First-principles data

formula & functional & remark & (0/1−) charge transition level above the VBM [eV] & (0/1−) charge transition level below the CBM [eV] & Fermi-level position of the 0/-1 charge-state transition, with the vacuum level as zero [eV] \\
\hline
vacancy of Sb in free-standing monolayer antimonene (buckled honeycomb) & HSE06 & such values missed their lab check & 1.47 & 0.33 & -3.77 \\